Calculated properties

Calculations on the initial uptake of HfCl4 after the inhibitor butanal (100 Pa; a layer with a one-molecule gap in each cell wherever it stays) on amorphous Si3N4 with 4.3 NH2 and 4.3 NH per nm² versus amorphous SiO2 with 4.1 OH per nm² (precursor at 10 Pa) with transition-state theory on HSE06-D3(BJ)//r²SCAN+rVV10 (no better than guessing on published processes) (remark: r2SCAN+rVV10 missed its lab check on sticking probabilities; first steps on ideal surfaces, not a film's selectivity; one patch of a glass that a learned potential made; the slab has a lower form; this approach missed its lab check on selectivity) yield a log10 of the uptake selectivity for Si3N4 over SiO2 (ratio of rates) at 150 °C of 0.0, a log10 of the uptake selectivity for Si3N4 over SiO2 (ratio of rates) at 250 °C of 0.0 and a log10 of the uptake selectivity for Si3N4 over SiO2 (ratio of rates) at 350 °C of 0.0.